Computed values

Crystal, Symmetry, Case, Functional, Remark, Result
outward diffusion of Cl at the Ni-terminated δ-Ni2Si(100) surface, -, "axes b < a < c, 1.9 Cl atoms/nm², from its most stable site 2.15 to 4.3 Å deep to that on the surface", RPBE on rescaled rev-vdW-DF2 geometries, "not checked against measurements; a whole plane shifted sideways, so it may depend on the slab's size; metastable, as a structure with a displaced host atom lies over 1 eV lower; the saddle leads to a state with a displaced host atom; not the effective barrier, as the route passes a lower minimum that would trap the atom", E_TS − E_IS without zero-point energy 0.01 eV
c-BN, -, "N(B) defect, charge +1, C3v symmetry, atom: the defect's N, with 3 N as neighbours", DFT-r2SCAN, -, largest eigenvalue of the on-site force-constant matrix (all other atoms held fixed) 36.2 eV/Å²; intermediate principal value of the onsite force-constant tensor Φ_ii (all other atoms clamped) 35.1 eV/Å²; on-site force constant along the softest direction (all other atoms fixed) 28.4 eV/Å²
Si2Cl6 adsorbed on Si-terminated CoSi2(111) precovered with 2.7 Me-amd per nm², -, "1.49 nm² cell, Me-amd: N,N'-dimethylacetamidinate", RPBE//rev-vdW-DF2, the same calculation in rev-vdW-DF2 missed its lab check on clean surfaces; the layer has a lower arrangement that the search missed; the clean surface's cell may differ in width, adsorption energy penalty vs. the clean surface (positive = weaker binding) 0.35 eV
"hydroxylated β-Ga2O3(010) (5.8 terminal OH/nm², 5.8 bridging OH/nm²)", -, "Ga atom (in C2H6GaO; bonded to O and C, and to 2 O of the surface) of the adsorbed product of the step O-GaMe2* + N2O → O-GaMe(OMe)* + N2 (earlier: GaMe3 binds at O-H and loses Me as CH4), surface concentration Γ = 0.73 nm⁻²", r2SCAN+rVV10, the product may have lower forms, bond length d(Ga-O) 1.89 angstrom; bond length d(Ga-C) 1.94 angstrom; shortest adsorbate–surface Ga–O distance 1.84 angstrom; Ga-O bond length to surface (max) 1.96 angstrom; height above the topmost non-hydrogen atom of the adsorbate-free surface -0.1 angstrom
clean C54-TiSi2(001), -, "Ge atom (bonded to 2 Si of the surface) of reacted GeCl4 (split into Ge (on Si) and 4 × Cl (on Ti)), surface concentration Γ = 0.64 nm⁻²", PBEsol ΔSCF on r2SCAN+rVV10 geometries, "its lab check passed, but had no case like this; the thin slab distorts; the surface is metastable, as it has a lower form; a 3p hole stands in for the 3d one; other products may be lower", Ge 3d5/2 core-level binding energy relative to E_F (calibrated against one experimental peak) 29.12 eV
"clean (0001) surface of α-quartz SiO2, reconstructed into siloxane bridges", -, "surface Si atom (bonded to 4 O, and to N of the adsorbate; 0.1 Å above the adsorbate-free surface's top heavy atom) beside the adsorbed product of the step Hf(NEtMe)4 → Hf(NEtMe)3* + NEtMe*, surface concentration Γ = 0.70 nm⁻²", r2SCAN+rVV10, the product may have lower forms, shortest Si-O bond distance 1.64 angstrom; largest bonded Si–O distance 1.95 angstrom; surface–adsorbate Si–N bond length 1.88 angstrom
In solute at a Σ27 [1-10](115) symmetric tilt GB in FCC Cu, -, "Cu substitutional site, 1.0 Å off the boundary plane, 1 solute/1.00 nm²", DFT-r2SCAN, this method missed its lab check, energy of the segregated solute minus that of the solute on a substitutional site in bulk Cu -0.37 eV
Langmuir–Hinshelwood step CH3OH* + Cl* → CH3O* + HCl* on the (110) surface of Mo precovered with 5.3 Cl per nm², -, surface cell area 1.12 nm², optB88-vdW//rev-vdW-DF2, "the same calculation in rev-vdW-DF2 missed its lab check on clean surfaces' barriers; the layer rearranges into a higher form than its reference, and a lower one may exist", activation energy E_a (reference: reactants adsorbed separately) 0.91 eV
WSe2, -, "recoiling W atom, 2H polytype, bonded to 6 Se, 150-atom cell at 0 K, at r2SCAN+rVV10's lattice, kicked along [-1 0.5 0.5 0.29], 24° from pointing at a bonded neighbour, on a line that passes 1.0 Å from the Se atom 2.3 Å ahead, one trajectory after a recoil of 35.7 eV", PBEsol on r2SCAN geometries, not checked against measurements, trajectory maximum of E_pot − E_pot(perfect crystal) 25.44 eV
gas-phase ion-pair formation e⁻ + PtHMe(cod) → PtHMe⁻ + cod⁺ + e⁻, -, "cod: 1,5-cyclooctadiene", PBE0-D3(BJ)//ωB97X-D3(BJ), not checked against measurements, reaction threshold energy from thermochemistry at 0 K 10.12 eV
RuSi, Pm-3m, "sheared along [001] on (110), cell otherwise free to relax", DFT-r2SCAN, past the first instability in r2SCAN, strain perpendicular to the slip plane at a shear strain of 14% 2.0 %; strain perpendicular to the slip plane at a shear strain of 17.5% 3.2 %; strain perpendicular to the slip plane at a shear strain of 21% 4.6 %; strain perpendicular to the slip plane at a shear strain of 24.5% 6.0 %; strain perpendicular to the slip plane at a shear strain of 28% 7.3 %; strain perpendicular to the slip plane at a shear strain of 31.5% 8.7 %
"hydroxylated monoclinic HfO2(001), with 7.6 bridging OH per nm²", -, "band of the Hf-Cl stretch of Cl bonded to Hf (one mode per cell) at the reacting site after the step O-H* + (O)2HfCl2* → (O)3HfCl* + HCl (earlier: HfCl4 binds at O-H and loses Cl as HCl, then the grafted group loses Cl as HCl to another O-H; one surface proton had also moved), 1.1 nm² cell", rev-vdW-DF2, such values missed their lab check in r2SCAN+rVV10; the product may have lower forms, band position (harmonic approximation) 364 cm^-1
a-Hf2Si2O5N2, -, "one H2 molecule, saddle-point configuration at one amorphous cell's bottleneck, nearest atom 1.77 Å from the bottleneck center in the gas-free matrix, minimum penetrant–matrix distance H–O 1.83 Å", r2SCAN+rVV10, a learned potential made the glass; bonds of the glass change; what the saddle joins is unconfirmed; the barrier is only a lower bound for its path, "ω_harm of the guest (highest mode, fixed host) 4020 cm^-1; 2nd highest harmonic normal-mode frequency of the gas species with the glass network fixed 970 cm^-1; 3rd highest harmonic frequency of the guest (host atoms fixed) 910 cm^-1; 4th highest guest harmonic frequency in the frozen-host approximation 650 cm^-1; 5th highest guest harmonic frequency in the frozen-host approximation 620 cm^-1"
diamond-cubic Ge, Fd-3m, "S on Ge's site next to Sn on Ge's site, in its lowest form at each charge", DFT-HSE06, -, "thermodynamic transition level ε(+2/+1) relative to the valence band maximum at a hydrostatic volumetric strain of -1.5% 0.277 eV; thermodynamic transition level ε(+2/+1) relative to the valence band maximum at a hydrostatic volumetric strain of +1.5% 0.259 eV; (+2/+1) transition level above the valence band maximum under -2% biaxial (001) in-plane strain, for the lowest-energy orientation 0.162 eV; (+2/+1) transition level above the valence band maximum under +2% biaxial (001) in-plane strain, for the lowest-energy orientation 0.062 eV; defect level E(+2/+1) − E_v in the most stable orientation, uniaxially stressed along [110] to -1% strain 0.191 eV; defect level E(+2/+1) − E_v in the most stable orientation, uniaxially stressed along [110] to +1% strain 0.204 eV"
substitutional H on one Si site 1.5 Å below the Si-terminated IrSi(011) surface, -, "cell axes b < a < c, H displaced to one side of the vacancy, counting the cost of forming it", rev-vdW-DF2, -, height of the hydrogen atom over the uppermost atoms of the pristine surface 0.05 angstrom; deviation of the hydrogen atom from the regular lattice position 1.99 angstrom; minimum H–Ir interatomic distance 1.78 angstrom; q_Bader(H) -0.10 e; maximum host-atom displacement Δr_max 0.41 angstrom
Ta2C, P-3m1, Cd migration by the interstitial mechanism, optB86b-vdW on r2SCAN geometries, not checked against measurements, "migration barrier within the (001) plane 3.48 eV; E_m (3D), upper bound 4.19 eV; transition-state solution energy of Cd, highest saddle, vs. elemental bulk Cd 11.56 eV; true interstitial energy above the ground-state configuration on a host lattice site 0.77 eV; direct interstitial hopping barrier (no intermediate substitutional configuration) 3.01 eV"
beta-Si3N4, P6_3/m, "V(N)-Hf(Si) pair, charge -2, spin 1/2, on the N site with 3 Si at a mean 1.74 Å, about Cs symmetry, nucleus: Si with 4 N at 1.68 to 1.75 Å, 3.29 Å from the atom with the most spin", DD-PBE0 on HSE06 geometries, -, ∫(ρ↑ − ρ↓) dV over the atom's Voronoi cell 0.008 electrons
c-In2O3, -, "Mo(In)-Al(In) pair, charge +1, spin 1, on the In site with 6 O at a mean 2.18 Å and the In site with 6 O at a mean 2.19 Å, about C1 symmetry, nucleus: In with 6 O at 2.16 to 2.28 Å, 3.38 Å from the atom with the most spin", r2SCAN on HSE06 geometries, the isotropic part lacks core polarization, A_iso(¹¹⁵In) 157 MHz; b(¹¹⁵In) (A∥ = a + 2b) 1.73 MHz
amorphous In-Ga-Zn-O (In:Ga:Zn = 1:1:2), -, "O atom (of a hydroxyl; neighbours Ga at 1.90 Å (which has 4 O), In at 2.22 Å (6 O), In at 2.47 Å (6 O); H at 1.038 Å; 1.04 Å from the defect) at interstitial H (charge -1; as a hydroxyl; nearest metals Ga at 2.3 Å, Ga at 2.4 Å, In at 2.8 Å, In at 2.8 Å and Zn at 2.9 Å)", HSE06 ΔSCF on r2SCAN geometries, "a learned potential made the glass; it may ionize in a larger cell; metals trap two of the electrons, and in HSE06 such forms are almost never as stable as charge +1; includes a lasting rearrangement of the glass; without the cell's charged background, about 0.2 eV higher per unit of positive charge", O 1s core-level binding energy shift relative to the O average in the defect-free film 1.28 eV
Ir, Fm-3m, "F-O pair (both atoms off-center substitutionals on Ir sites), 108-site cell, pair separation 2.69 Å (lattice sites 3.85 Å apart), 2 host neighbours in common, CN(F–Ir) = 3, CN(O–Ir) = 3", DFT-r2SCAN, "this method missed its lab check on indium's pairs in Cu and Ag; may include binding to the vacancies beside the guests; the interaction reaches far, so further shells and periodic images may matter", "E_bind (> 0 attractive, < 0 repulsive) 0.231 eV"
InGaZnO4, -, "primary O recoil, layered, Ga/Zn-ordered structure, axes b < a < c, bonded to 2 Ga and 2 Zn, 182-atom cell at 0 K, kicked about 3° off [010], 33° from pointing at a bonded neighbour, on a line that passes 0.2 Å from the O atom 3.3 Å ahead", r2SCAN molecular dynamics, "this method missed its lab check in oxides; may be off, as a trajectory didn't conserve energy well; may depend on the k-points and the cell's size; from the kinematics of one head-on collision with a free atom", E_min of Xe ions to transfer E_d (any surviving defect) 42.3 eV; electron beam energy threshold for any lasting displacement damage 108 keV
SiC, F-43m, "aluminum on the silicon sublattice at the Si-core Lomer dislocation, Burgers vector 1/2⟨110⟩, line along ⟨110⟩, glide plane (001), core structure: 5/7 ring, one defect per 12.3 Å of line", DFT-r2SCAN, the crystal between the cell's cores is strongly sheared, "nearest-neighbor distance of Al at the dislocation core, charge state -1 2.00 angstrom; Löwdin Q(Al), core site, charge state -1 0.79 e; lowest-energy site to core center distance (q = -1) 1.9 angstrom; Voronoi excess volume, before segregation, of its most favourable core site at charge -1 14.5 %"
gaseous BrNO, -, name: nitrosyl bromide, G0W0@ωB97X-D3(BJ)//ωB97X-D3(BJ), not checked against measurements, "binding energy of occupied level 5, counted from the highest, with levels of like energy grouped 22.4 eV; binding energy of occupied level 6, counted from the highest, with levels of like energy grouped 24.8 eV; binding energy of occupied level 7, counted from the highest, with levels of like energy grouped 39.2 eV"
a free-standing (-111) film of 6 cation layers cut from monoclinic (P21/c) Hf0.5Zr0.5O2, -, "Hf and Zr in alternate planes, with 2 H2O taken up on each face, doped with 1 Ti for Hf per 44 Å² cell, dopants in the middle layers", r2SCAN+rVV10, not checked against measurements; sensitive to the arrangement of H; the k-mesh can miss a band edge, "vacuum level minus VBM at the face whose vacuum level was higher before doping 6.61 eV; ionisation energy at the face with the lower vacuum level before doping 6.46 eV; χ, face with the higher vacuum level pre-doping 3.21 eV; EA of the face with the lower vacuum level before doping 3.07 eV; calculated E_gap (counting any surface states) 3.39 eV"